DFT results

Formula; Space group; observed; Method; G [GPa]; Young's modulus (Y) [GPa]
SbP3O9; Cc; -; r²SCAN; 21; 55
Al6Ag6Ca; #71; -; r²SCAN; 40; 105
Sc4PSe3; Cmmm; -; r²SCAN; 55; 136
Y2SiTe; #141; -; r2SCAN+rVV10; 43; 106
Ga3PdSc3; #12; -; r²SCAN; 47; 120
magnesium orthosilicate (Mg2SiO4); #227; "shear modulus = 119 GPa (γ, ringwoodite, spinel, single crystal, 298 K); Mg2SiO4 (orthorhombic, Pnma): Young's modulus = 201 GPa (polycrystal, 293 K)"; r²SCAN; 129; 316
InTi3O; #221; -; r²SCAN; 82; 206
Ta2Ba3O8; #88; -; r²SCAN; 38; 101
NiSmSi3; #65; -; r²SCAN; 93; 224
GaHfCu2; #194; -; r²SCAN; 68; 178
In11S16; #115; -; r²SCAN; 19; 50
Sn3WP6O24; #146; -; r2SCAN+rVV10; 39; 95
Zr3LiTe6; #164; -; r2SCAN+rVV10; 24; 57
Ti3ZrN; #63; -; r²SCAN; 64; 164
Cs3LaSb2O6; P-3m1; -; r2SCAN+rVV10; 22; 55
TmHg5; Cmmm; -; r²SCAN; 11; 32